Calculated properties

Q: What does r²SCAN give for the neutral Mg_{Ge} defect in Mg2ScGe in P4/mmm (32-atom simulation cell)?
A: The average outward displacement of the defect's nearest neighbors is 0.023 Å and the maximum displacement of a host atom from its unrelaxed position is 0.105 Å.

Q: What does rVV10 give for an isolated sheet of In2Te5(II) in C2/c (number of layers: 3)?
A: The calculated bandgap energy is 0.66 eV.

Task: estimate the PET-OMat-S+D3(BJ) (machine-learned potential) result for Hg3Te2Se in Pm.
Answer: heat of formation -0.10 eV per atom

Task: estimate the DFT-LDA result for the (100) face of CaRh2Ge2 in P4/nmm (slab thickness = 4.2 Å) (remark: doubtful: it includes the strain energy of another functional's geometry).
Answer: surface energy 1.40 J/m²

Task: estimate the PBEsol+DMFT result for the neutral Vac_{Pt} defect (site 1 of 2) in Fe4Pt3Ni9 in Cmmm (32-atom simulation cell).
Answer: highest long-lived on-site d-electron moment in the paramagnetic (PM) phase 2.757 Bohr magnetons and instantaneous d-shell moment (maximum over sites) 2.916 Bohr magnetons

Task: estimate the r²SCAN result for Ca2TiPb3O10 in P-1.
Answer: heat of formation -2.01 eV per atom

Q: What does HSEsol give for the neutral Va_{V} defect (6-fold site) in Ti2V11 in R-3m (52-atom simulation cell)?
A: The average DOS within approximately ±0.4 eV of the Fermi level is 0.888 states/eV per atom.

Task: estimate the r²SCAN result for the (010) surface of LiAuS2 in C2/m (12.4 Å film).
Answer: calculated Eg (direct) 0.603 eV

Task: estimate the MACE-MPA-0 (machine-learned potential) result for Sc3HfO in Cm.
Answer: VRH shear modulus G 50.24 GPa, Young's modulus E in the Hill approximation 128.4 GPa, ω_max(Γ) of the simulation cell 437.5 cm-1, Poisson's ratio from the Hill-averaged bulk and shear moduli 0.278, longitudinal sound velocity vl (polycrystalline) 5.311 km s⁻¹ and transverse elastic wave velocity in the polycrystal 2.946 km s⁻¹

Task: estimate the AM05 result for Cd substituting for In (site 3 of 3) in InAlPSb in Pmm2 (1 in 6) (remark: doubtful).
Answer: net μ_spin per cell 0.019 Bohr magnetons and largest single-site spin moment (m_max) 0.002 Bohr magnetons

Task: estimate the TASK result for the Bi_{Sr} defect in BaSrTiS4 in P21/m (1 out of 4).
Answer: net μ_spin per cell 1 Bohr magnetons and largest single-site spin moment (m_max) 0.356 Bohr magnetons

Q: What does r²SCAN give for MnV5B8 in C2?
A: The density ρ is 5.600 g cm⁻³, the avg. NN distance rNN is 1.947 Å, the unit cell dimension a is 4.231 Å, the b-axis length is 13.13 Å, the unit-cell edge length c is 4.230 Å and the cell angle beta (conventional cell) is 91.20 deg.

Q: What does HSE give for Hg2NbF6 in P-31m?
A: The calculated bandgap energy is 0.00 eV.

Task: estimate the r²SCAN result for W3Cr2 in P4/mmm.
Answer: unit cell dimension a 3.046 Å, unit-cell edge length c 15.24 Å, density ρ 15.39 g cm⁻³, avg. NN distance rNN 2.628 Å and minimum distance between any two atoms 2.619 Å

Q: What does PBEsol+DMFT give for the Ti_{Hf} defect (site 1 of 2) in Hf2ZrVSe8 in P2/m (1 out of 4)?
A: The highest long-lived on-site d-electron moment in the paramagnetic (PM) phase is 1.204 Bohr magnetons and the instantaneous d-shell moment (maximum over sites) is 2.068 Bohr magnetons.

Q: What does r²SCAN give for the (11-20) surface of CoCu in R-3m (6.2 Å film)?
A: The avg. NN distance rNN is 2.381 Å, the z_max − z_min of the slab's atomic positions is 4.904 Å and the minimum distance between any two atoms is 2.326 Å.

Task: estimate the N12-SX result for Cs2GeCl3Br in Fmm2.
Answer: calculated bandgap energy 2.47 eV

Task: estimate the HSE result for Ti3NbMn4 in Pmmm.
Answer: heat of formation 0.56 eV per atom

Q: What does r²SCAN give for the (100) face of YPd3Au4 in I4/mmm (slab thickness = 10.2 Å)?
A: The average DOS within approximately ±0.2 eV of the Fermi level is 0.402 states/eV per atom.

Task: estimate the r2SCAN+D3(BJ)-ATM result for a neutral Sc vacancy in ScHf2Ga9 in P4/mmm (48-atom cell, from the pure elements).
Answer: formation energy E_f 2.29 eV

Task: estimate the PET-OMat-S (machine-learned potential) result for Ti2TaRu6Al3 in P-3m1.
Answer: volume 14.3 Å³/atom

Task: estimate the GGA-PBEsol result for the Ni_{Pt} defect (14-fold site) in CaSc2Pt3 in P4/mmm (1 out of 12).
Answer: substitution energy E_sub 1.45 eV

Task: estimate the r²SCAN result for the neutral Ge_{Hg} defect in HgGeF6 in R-3 (32-atom simulation cell).
Answer: average outward displacement of the defect's nearest neighbors -0.062 Å and maximum displacement of a host atom from its unrelaxed position 0.087 Å

Task: estimate the r²SCAN result for the (110) face of InSn3Se4 in P4/mmm (slab thickness = 11.8 Å) (remark: doubtful: the cells may differ in a second way, such as a distortion that only some of them made, so their differences needn't come from the stated change).
Answer: average DOS within approximately ±0.2 eV of the Fermi level 0.161 states/eV per atom

Task: estimate the HSE result for Y4N2STeSe in Cm.
Answer: absorption edge at α = 10 μm⁻¹ 3.315 eV, R at 589 nm 22.69 %, index of refraction at 589 nm 2.819, optical constant k at λ = 589 nm 0.026, index of refraction at 193 nm 2.272 and optical constant k at λ = 193 nm 1.748

Task: estimate the r²SCAN result for the Pt_{Co} defect in Fe2CoSn3 in Cmmm (1 out of 6).
Answer: unit cell dimension a 5.322 Å, b-axis length 9.227 Å, unit-cell edge length c 4.520 Å, avg. dopant–NN distance (10 neighbors) 2.758 Å and ΔV_atom/V_atom 1.343 %

Q: What does HSE give for P substituting for Te (site 5 of 5) in Zn8Se3Te5 in P3m1 (1 in 15) (remark: doubtful: it includes the strain energy of another functional's geometry)?
A: The substitution energy E_sub is 1.62 eV.

Q: What does r2SCAN+SOC give for TiMoAlN in P-3m1?
A: The average DOS within approximately ±0.4 eV of the Fermi level is 0.600 states/eV per atom.

Task: estimate the PET-OMat-S (machine-learned potential) result for the Pd_{Cu} defect in chalcopyrite CuBS2 (1 out of 8).
Answer: substitution energy E_sub 0.80 eV

Q: What does GGA-PBEsol give for the (101) face of Y3CuZn2 in P4/mmm (slab thickness = 9.9 Å)?
A: The average DOS within approximately ±0.2 eV of the Fermi level is 0.988 states/eV per atom.

Task: estimate the PBE0 result for ScInTe3 in Cc.
Answer: calculated largest energy gap near the Fermi level 1.790 eV and calculated energy gap between occupied and unoccupied states 1.790 eV

Task: estimate the r²SCAN result for the (100) face of CuFeSb in P4/nmm (slab thickness = 5.8 Å).
Answer: surface energy 1.13 J/m²